DFT-PBE run on C1 Cr1 Nb1 Si1 (P4/mmm) finished: formation energy from the elements = 0.21 eV atom⁻¹
WC run on rock-salt niobium mononitride (remark: doubtful: it includes the strain energy of another functional's geometry) finished: formation energy from the elements = -1.18 eV atom⁻¹ [measured: NbN (phase not stated): formation enthalpy -236.4 kJ/mol (298.15 K)]
DFT-PBE run on Ca1 Pt5 (P6/mmm) finished: formation energy from the elements = -0.53 eV atom⁻¹
DFT-PBE run on S3 Se1 Sn1 W1 (P3m1) (remark: doubtful: it includes the strain energy of another functional's geometry) finished: formation energy from the elements = -0.26 eV atom⁻¹
SCAN run on ordered Sn₀.₁Si₀.₉ (R3m) (remark: doubtful: it includes the strain energy of another functional's geometry) finished: formation energy from the elements = 0.09 eV atom⁻¹
revTPSS run on Sn8S3Se3Te2 (Pm) (remark: doubtful: it includes the strain energy of another functional's geometry) finished: formation energy from the elements = -0.45 eV atom⁻¹
SevenNet-0 (machine-learned potential) run on ordered CdGe₀.₅Si₀.₅N₂ (Pc) finished: formation energy from the elements = -0.29 eV atom⁻¹
DFT (r2SCAN) run on Cl3 Ge2 N3 Zn2 (R3) finished: formation energy from the elements = -0.38 eV atom⁻¹
DFT-PBEsol run on Ni2PF (R-3m) finished: formation energy from the elements = -0.70 eV atom⁻¹
SevenNet-0 (machine-learned potential) run on SrPbZrRuO6 (Pmmm) finished: formation energy from the elements = -2.08 eV atom⁻¹
PET-OMat-S (machine-learned potential) run on Re1 S4 Se4 V3 (P6̄m2) (remark: doubtful: it includes the strain energy of another functional's geometry) finished: formation energy from the elements = -0.62 eV atom⁻¹
DFT-PBEsol run on ordered Sn₀.₂Si₀.₈C (P3m1) finished: formation energy from the elements = 0.04 eV atom⁻¹
DFT (LDA) run on nickel monotelluride (R3̄m) (remark: doubtful: it includes the strain energy of another functional's geometry) finished: formation energy from the elements = -0.11 eV atom⁻¹ [measured: NiTe (P63/mmc): formation enthalpy -38 kJ/mol (298 K)]
rSCAN run on NaCl-type lanthanum monoselenide (remark: doubtful: it includes the strain energy of another functional's geometry) finished: formation energy from the elements = -2.23 eV atom⁻¹ [measured: formation enthalpy -398.5 kJ/mol (298 K)]
DFT-PBE run on Co1 Ir1 Si4 (P4/mmm) finished: formation energy from the elements = -0.47 eV atom⁻¹
DFT-PBEsol run on Co1 Fe6 Ni1 (Amm2) finished: formation energy from the elements = 0.03 eV atom⁻¹
revTPSS run on ordered Ba₀.₅Sr₀.₅Au₅ (P6/mmm) (remark: doubtful: it includes the strain energy of another functional's geometry) finished: formation energy from the elements = -0.37 eV atom⁻¹
DFT-PBE run on Mo1 Pt1 Se2 Te2 (P3m1) (remark: doubtful: it includes the strain energy of another functional's geometry) finished: formation energy from the elements = -0.12 eV atom⁻¹
DFT-PBE run on YAl3O6 (C2/m) finished: formation energy from the elements = -3.07 eV atom⁻¹
SevenNet-l3i5 (machine-learned potential) run on CdGe2Te3 (P-3m1) finished: formation energy from the elements = -0.14 eV atom⁻¹
DFT-PBE run on Al1 C4 Si1 V6 (P6̄m2) (remark: doubtful: it includes the strain energy of another functional's geometry) finished: formation energy from the elements = -0.56 eV atom⁻¹
rSCAN run on ordered Ba₀.₅Sr₀.₅ZrO₃ (Fm3̄m) (remark: doubtful: it includes the strain energy of another functional's geometry) finished: formation energy from the elements = -3.62 eV atom⁻¹
DFT (r2SCAN) run on C2 N2 Nb3 Ti1 (P6̄m2) finished: formation energy from the elements = -1.08 eV atom⁻¹
PET-MAD-S 1.6 (machine-learned potential) run on In5GaSb6 (Cm) finished: formation energy from the elements = -0.23 eV atom⁻¹